Simulation summary

transition-state theory on optB88-vdW//r2SCAN+rVV10 predicts that MoO2Cl2 adsorbed on a full inhibitor layer of (dimethylamino)trimethylsilane (bound by SiMe3(NMe2) + H* → SiC3H9* + C2H7N; 2.8 per nm²) on amorphous SiO2 with 4.1 OH per nm² (1.45 nm² cell) (remark: not checked against measurements; one patch of a glass that a learned potential made; the slab has a lower form; with estimated vibrations) has a log10 of the rate constant of molecular desorption in s⁻¹ (250 °C) of 12.3. transition-state theory on optB88-vdW//r2SCAN+rVV10 gives H2 adsorbed on amorphous HfO2 surface with OH groups at a density of 6.7 nm⁻², following the adsorption step Ru(DMBD)(CO)3 → Ru(DMBD)(CO)2* + CO (A = 1.19 nm² per cell) (remark: not checked against measurements; one patch of a glass that a learned potential made; the precursor's own reaction is doubtful) a log10 of the rate constant of molecular desorption in s⁻¹ (150 °C) of 12.8, a log10 of the rate constant of molecular desorption in s⁻¹ (250 °C) of 12.9, a log10 of the rate constant of molecular desorption in s⁻¹ (350 °C) of 12.9 and a log10 of the rate constant of molecular desorption in s⁻¹ (450 °C) of 12.8. transition-state theory on optB88-vdW//r2SCAN+rVV10 gives MoCl5 adsorbed on a full inhibitor layer of methanesulfonic acid (bound by MeSO3H + NH2* → CH3SO3* + NH3; 3.4 per nm²) on non-crystalline Si3N4 with 4.3 surface NH2 and 4.3 surface NH per square nanometer (A = 1.16 nm² per cell) (remark: not checked against measurements; one patch of a glass that a learned potential made; the slab has a lower form; with estimated vibrations) a log10 of the rate constant of molecular desorption in s⁻¹ (250 °C) of 11.0 and a log10 of the rate constant of molecular desorption in s⁻¹ (400 °C) of 12.8. transition-state theory on r2SCAN+rVV10 gives Mo(CO)6 adsorbed on a full inhibitor layer of 2,2,6,6-tetramethyl-3,5-heptanedione (enol) (bound by Hthd → C11H19O2* + ½ H2; 1.3 per nm²) on bare Mo(110) (1.54 nm² cell) (remark: not checked against measurements; it binds more strongly between the inhibitors; with estimated vibrations) a log10 of the rate constant of molecular desorption in s⁻¹ (150 °C) of 12.4. transition-state theory on optB88-vdW//r2SCAN+rVV10 gives tricarbonyl(trimethylenemethane)ruthenium adsorbed on a full inhibitor layer of bis(dimethylamino)dimethylsilane (bound by SiMe2(NMe2)2 → SiC6H17N2* + ½ H2; 1.9 per nm²) on bare Ru(0001) (1.57 nm² cell) (remark: not checked against measurements; with estimated vibrations) a log10 of the rate constant of molecular desorption in s⁻¹ (150 °C) of 11.4 and a log10 of the rate constant of molecular desorption in s⁻¹ (250 °C) of 12.6. transition-state theory on rev-vdW-DF2//r2SCAN+rVV10 gives bis(ethylcyclopentadienyl)ruthenium adsorbed on a full inhibitor layer of trimethoxy(propyl)silane (bound by Si(nPr)(OMe)3 + H* → SiC5H13O2* + CH4O; 2.3 per nm²) on hydroxylated m-ZrO2(-111), bridging OH coverage 4.5 nm⁻² (A = 1.33 nm² per cell) (remark: not checked against measurements; with estimated vibrations) a log10 of the rate constant of molecular desorption in s⁻¹ (150 °C) of 12.8. transition-state theory on optB88-vdW//r2SCAN+rVV10 gives tetrakis(dimethylamido)hafnium adsorbed on a full inhibitor layer of 3-hexyne (bound by hexyne → C6H9* + ½ H2; 3.4 per nm²) on W(110) (clean surface) (A = 1.48 nm² per cell) (remark: not checked against measurements; with estimated vibrations) a log10 of the rate constant of molecular desorption in s⁻¹ (150 °C) of 9.5, a log10 of the rate constant of molecular desorption in s⁻¹ (250 °C) of 11.4 and a log10 of the rate constant of molecular desorption in s⁻¹ (350 °C) of 12.6. transition-state theory on rev-vdW-DF2//r2SCAN+rVV10 predicts that dicarbonyl(methylcyclopentadienyl)(nitrosyl)molybdenum adsorbed on a full inhibitor layer of acetic acid (bound by AcOH + OH* → C2H3O2* + H2O; 5.4 per nm²) on amorphous Al2O3 with 7.2 OH/nm² (A = 1.11 nm² per cell) (remark: not checked against measurements; one patch of a glass that a learned potential made; the reference layer relaxed to a lower form; the slab has a lower form; with estimated vibrations) has a log10 of the rate constant of molecular desorption in s⁻¹ (150 °C) of 12.9.